First-principles data

r2SCAN meta-GGA predicts that a Si vacancy near the 4H-SiC/nitrided SiO2 interface, polar faces (0.6 Å into the 4H-SiC from interface 1, the Si face, (0001), of 4H-SiC against nitrided SiO2, at a site bonded to 3 C + 1 N) (remark: one site in one model; the defect moves or rebonds away from this site; a broken-symmetry spin state; the same calculation in HSE06 missed its lab check) has an effective correlation energy U (charge 0) of -0.12 eV and an effective correlation energy U (charge -1) of 0.29 eV.

HSE06 hybrid DFT predicts that a P vacancy near the Al2O3/In-terminated InP(001) interface (4.9 Å into the InP from interface 2, the lower cation-terminated (001) face of InP against Al2O3, at a site bonded to 4 In) (remark: one site in one model; this method missed its lab check) has an effective correlation energy U (charge +2) of -0.36 eV, an effective correlation energy U (charge +1) of 1.02 eV and an effective correlation energy U (charge 0) of -0.18 eV.